Simulation summary

[RPBE] B diffusion along the coincidence interface of Mo(110) with β-Si3N4(0001), matched at 15:2 surface cells, rotated by 19.5°, Si3N4 strained by 3.6% and 1.5% (remark: the same calculation in r2SCAN missed its lab check; an idealized interface; some host atoms leave their sites in the lowest form): relative energy of interstitial B, referenced to the most stable B state there = 0.00 eV